Computed values

DD-RSH-CAM with spin-orbit coupling gives cinnabar-type HgSe [P3221] an offset of the lowest direct gap above the band gap calculated with DD-RSH-CAM of 0.03 eV.

DD-RSH-CAM with spin-orbit coupling gives RbAlTe2 [I4/mcm] an offset of the lowest direct gap above the band gap calculated with DD-RSH-CAM of 0.40 eV.

DD-RSH-CAM with spin-orbit coupling gives dirhodium trioxide [Ia-3] an offset of the lowest direct gap above the band gap calculated with DD-RSH-CAM of 0.11 eV.

DD-RSH-CAM predicts that beryllium dihydride [P42/mnm] has an offset of the lowest direct gap above the band gap calculated with DD-RSH-CAM of 1.29 eV.

DD-RSH-CAM with spin-orbit coupling gives TlSb3S5 [P21/c] an offset of the lowest direct gap above the band gap calculated with DD-RSH-CAM of 0.06 eV.

DD-RSH-CAM with spin-orbit coupling predicts that cubic zirconium pyrovanadate [Pa-3] has an offset of the lowest direct gap above the band gap calculated with DD-RSH-CAM of 0.02 eV.

DD-RSH-CAM with spin-orbit coupling predicts that ordered Cd0.5Zn0.5Te [I-42d] has an offset of the lowest direct gap above the band gap calculated with DD-RSH-CAM of 0.00 eV.

DD-RSH-CAM with spin-orbit coupling predicts that Cs3AgAl4O8 [P-1] has an offset of the lowest direct gap above the band gap calculated with DD-RSH-CAM of 0.09 eV.

DD-RSH-CAM with spin-orbit coupling predicts that NaBi3S5 [C2/m] has an offset of the lowest direct gap above the band gap calculated with DD-RSH-CAM of 0.02 eV.